DFT results

We ran DFT-r2SCAN on TiMo2Si3Ge3 [C2] (+1.2% uniaxial strain along [010]) and found that its longest center-to-vertex distance in the Si coordination polyhedron is 2.841 Å and its ⟨ε_⊥⟩ is -0.195 %. When Ba2SiO4 [P21/m, No. 11] (under biaxial strain of -1.2% in the (100) plane) is calculated with DFT-HSE06, the longest center-to-vertex distance in the Si coordination polyhedron is 1.639 Å and the (100) out-of-plane strain is 1.122 %. When PbSiGe2 [Pmm2, No. 25] is calculated with DFT-r2SCAN, the longest center-to-vertex distance in the Si coordination polyhedron is 2.648 Å. When Zn2SiO4-V (under biaxial strain of -3.6% in the (100) plane) is calculated with DFT-r2SCAN, the longest center-to-vertex distance in the Si coordination polyhedron is 1.678 Å and the (100) out-of-plane strain is 3.221 %. When Rb2SiSb2 [Ibam, No. 72] (under biaxial strain of +1% in the (010) plane) is calculated with DFT-HSE06, the longest center-to-vertex distance in the Si coordination polyhedron is 2.612 Å and the (010) out-of-plane strain is -0.360 %. When orthorhombic BaSi2 (under biaxial strain of +1.2% in the (100) plane) is calculated with DFT-r2SCAN, the longest center-to-vertex distance in the Si coordination polyhedron is 2.415 Å and the (100) out-of-plane strain is -1.079 %. We ran DFT-r2SCAN on SnNiLaSi [Cmcm, No. 63] and found that its longest center-to-vertex distance in the Si coordination polyhedron is 2.383 Å. We ran DFT-r2SCAN on GeSi2O6 [C222, No. 21] (under biaxial strain of -1.6% in the (001) plane) and found that its longest center-to-vertex distance in the Si coordination polyhedron is 1.610 Å and its (001) out-of-plane strain is 1.939 %. We ran DFT-HSE06 on ordered Si0.5Ge0.4Sn0.1 [Imm2, No. 44] (uniaxial strain ε = +2.4% along [001]) and found that its longest center-to-vertex distance in the Si coordination polyhedron is 2.560 Å and its ⟨ε_⊥⟩ is -0.617 %. We ran DFT-r2SCAN on Pb3Sn5Si2 [Imm2, No. 44] (under biaxial strain of -3% in the (010) plane) and found that its longest center-to-vertex distance in the Si coordination polyhedron is 2.714 Å and its (010) out-of-plane strain is 2.685 %. We ran DFT-r2SCAN on WSi2 [Pnma] (+0.8% biaxial strain in the (001) plane) and found that its longest center-to-vertex distance in the Si coordination polyhedron is 2.973 Å and its (001) out-of-plane strain is -0.334 %. When thortveitite (Sc2Si2O7) [C2/m, No. 12] (at 7.5 GPa) is calculated with DFT-HSE06, the longest center-to-vertex distance in the Si coordination polyhedron is 1.620 Å and the dilatation ΔV/V is -4.006 %.